Simulation summary

Compound  Space group  Functional  Result
Mn$_4$BiSb$_3$  Pmm2  r²SCAN  plasma frequency 4.44 eV; rms Fermi velocity 6.34 ×10⁵ m/s; resistivity times mean free path 17.4 ×10⁻¹⁶ Ω m²; lowest plasma frequency 4.37 eV; highest plasma frequency 4.48 eV; resistivity times mean free path along best axis 16.0 ×10⁻¹⁶ Ω m²
CaIn2Te4  Cccm  r2SCAN+rVV10  band centre from the valence band top (filled shells, Te 5p) -1.97 eV
Sr$_2$InVO$_6$  Fm-3m  r²SCAN  volume 12.6 Å³ per atom
Sr$_{12}$Pd$_5$In  Immm  r²SCAN  formation energy -0.41 eV per atom
Zr$_5$AlSb$_2$  I4/mcm  r²SCAN  colour CIELAB (L*) 73; colour CIELAB (a*) 0.00; colour CIELAB (b*) 5; colour CIELAB (C*) 5
RbLiMnTe$_2$  I-4m2  r2SCAN+rVV10  calculated band gap 2.02 eV
Sr5In5Si  P-6m2  r²SCAN  shear modulus 14.1 GPa; Young's modulus 37.3 GPa; Poisson ratio 0.32; density 4.92 g/cm³; hydrostatic bulk modulus 34.8 GPa; universal anisotropy index 0.13
HfAlB4  Immm  r²SCAN  states at the Fermi level 0.17 per eV per atom
CoRh2O4  Fd-3m  r2SCAN+U  mean Bader basin volume (Co) 11.7 Å³; mean Bader basin volume (Rh) 11.5 Å³; mean Bader basin volume (O) 10.7 Å³
ScMnPt$_6$  P4/mmm  r²SCAN  elastic constant (C11) 313 GPa; elastic constant (C12) 178 GPa; elastic constant (C13) 176 GPa; elastic constant (C33) 316 GPa; elastic constant (C44) 115 GPa; elastic constant (C66) 116 GPa
NdPdScTe$_3$  P2$_1$/m  r2SCAN+rVV10  plasma frequency 0.71 eV; rms Fermi velocity 2.84 ×10⁵ m/s; resistivity times mean free path 296 ×10⁻¹⁶ Ω m²; lowest plasma frequency 0.39 eV; highest plasma frequency 0.83 eV; resistivity times mean free path along best axis 229 ×10⁻¹⁶ Ω m²
C$_{12}$H$_{16}$N$_2$O$_4$S$_2$  P2$_1$  HSE  calculated band gap 3.61 eV
AgMnIn4S8  R3m  r²SCAN  plasma frequency 0.91 eV; rms Fermi velocity 1.82 ×10⁵ m/s; resistivity times mean free path 130 ×10⁻¹⁶ Ω m²; lowest plasma frequency 0.57 eV; highest plasma frequency 1.03 eV; resistivity times mean free path along best axis 101 ×10⁻¹⁶ Ω m²
PbAcCuS$_3$  P2$_1$/m  r2SCAN+rVV10 shifted to the HSE06 gap  refractive index at 589 nm (nearly perpendicular to the ab plane) 2.80; refractive index at 589 nm (along b) 2.85; refractive index at 589 nm (at 4° from a) 2.87
YTaCo$_2$  P4/mmm  r²SCAN  resistivity times mean free path along worst axis 56.2 ×10⁻¹⁶ Ω m²
Ba$_5$La  P2/m  r²SCAN  formation energy 0.09 eV per atom
Ba$_2$IrZnN  P4/mmm  r2SCAN+rVV10  unscreened plasma energy of free electrons 4.44 eV; least unscreened plasma energy over polarisations 4.18 eV; lowest plasmon 3.93 eV; width of clear window above plasmon 0.00 eV; plasmonic quality −ε1/ε2 at 633 nm 0.40; sunlight absorbed by an opaque piece 44 %
Zn$_2$NBr  Pna2$_1$  r²SCAN  elastic constant (C44) 21.2 GPa; elastic constant (C55) 15.9 GPa; elastic constant (C66) 36.4 GPa
Tm$_2$Ru$_3$Ge$_5$  Ibam  r²SCAN  resistivity times mean free path along worst axis 228 ×10⁻¹⁶ Ω m²
CaYPd$_2$  Fm-3m  r²SCAN  electrons per atom (filled shells, Y 4d) 2.0; band centre from the Fermi level (filled shells, Y 4d) -2.34 eV; electrons per atom (filled shells, Pd 4d) 9.5; band centre from the Fermi level (filled shells, Pd 4d) -3.18 eV
Ta2RhPt6  C2/m  r²SCAN  mean Bader basin volume (Ta) 11.8 Å³; mean Bader basin volume (Rh) 14.3 Å³; mean Bader basin volume (Pt) 16.9 Å³
BaGe2F6  C2/c  r2SCAN shifted to the HSE06 gap  onset of direct absorption at 1 per μm 5.56 eV; calculated onset above band gap 0.20 eV; onset of direct absorption at 10 per μm 5.65 eV; direct absorption at 589 nm 0.00 per μm; efficiency of an ideal solar cell 0.5 μm thick by direct absorption 0.0 %
K$_4$NpS$_5$  I4/m  r2SCAN+rVV10  nearest neighbours (Np–S) 2.50 Å; nearest neighbours (K–S) 3.00 Å
RhZn2  Pnma  r²SCAN  mean Bader charge (Rh) -0.64 e; mean Bader charge (Zn) 0.32 e